According to r2SCAN+U, Cs3SrPu2O9 in Cm has a net spin moment of 0.07 μ_B/atom. According to DFT (r2SCAN), Ca₂In₂Y in P4/mbm has a net spin moment of 0.14 μ_B/atom. At the DFT (r2SCAN) level, AuPd₄ in Immm shows a net spin moment of 0.26 μ_B/atom. According to DFT (r2SCAN), FeGaHfRh in F4̄3m has a net spin moment of 0.00 μ_B/atom. At the DFT (r2SCAN) level, Fe₂Ge₇Sc₃ in Cmmm shows a net spin moment of 0.00 μ_B/atom. At the r2SCAN+U level, Fe₂LaO₈Sr₃ in Amm2 shows a net spin moment of 0.00 μ_B/atom. According to DFT (r2SCAN), La6Mg3N in R-3m has a net spin moment of 0.23 μ_B/atom. According to DFT (r2SCAN), Ga₆V₆Zr in Immm has a net spin moment of 0.06 μ_B/atom. At the r2SCAN+U level, F₆LiNiRb₂ in I4/mmm shows a net spin moment of 0.10 μ_B/atom. According to r2SCAN+U, BaCaF₇V in P2₁/c has a net spin moment of 0.20 μ_B/atom. According to DFT (r2SCAN), La₄Sc₂Y₅ in C2/m has a net spin moment of 0.00 μ_B/atom. At the DFT (r2SCAN) level, Zr2Ti5Co2Pd in P4/mbm shows a net spin moment of 0.00 μ_B/atom. At the DFT (r2SCAN) level, LiGdSi in P-62m shows a net spin moment of 0.00 μ_B/atom. At the DFT (r2SCAN) level, HfV₄Zr in F222 shows a net spin moment of 0.00 μ_B/atom. At the DFT (r2SCAN) level, Cr₅RuTa₆ in Immm shows a net spin moment of 0.26 μ_B/atom. At the DFT (r2SCAN) level, Ga₂MoTi₃ in P4/mmm shows a net spin moment of 0.00 μ_B/atom. At the DFT (r2SCAN) level, RbCoRhSe3 in P21/m shows a net spin moment of 0.00 μ_B/atom. According to DFT (r2SCAN), KNa3Rh2O6 in C2/m has a net spin moment of 0.00 μ_B/atom. At the DFT (r2SCAN) level, MgNbNi₄ in F4̄3m shows a net spin moment of 0.08 μ_B/atom. According to DFT (r2SCAN), MnPt2Zn8 in Immm has a net spin moment of 0.00 μ_B/atom. At the DFT (r2SCAN) level, CoNi₃Si₂ in Ibam shows a net spin moment of 0.00 μ_B/atom. At the r2SCAN+rVV10 level, Ag₂Cl₈IrPb in P2/m shows a net spin moment of 0.07 μ_B/atom. According to DFT (r2SCAN), CrRu₃V₂ in Cmmm has a net spin moment of 0.61 μ_B/atom. At the r2SCAN+U+rVV10 level, FeAuBr4 in P-42c shows a net spin moment of 0.00 μ_B/atom.